Computed values

| Formula | Case | Theory | Remark | Decadic logarithm of the rate constant for release of the gaseous product from the surface in s⁻¹ at 250 °C |
|---|---|---|---|---|
| amorphous SiO2 with 4.1 OH per nm² | reaction O-H* + AlH3(NMe3) → O-AlH2(NMe3)* + H2 (AlH3(NMe3) = trihydrido(trimethylamine)aluminium), 1.45 nm² cell, gas at 10 Pa | transition-state theory on ωB97M-V//r2SCAN+rVV10 | not checked against measurements; one patch of a glass that a learned potential made; the slab has a lower form | 12.6 |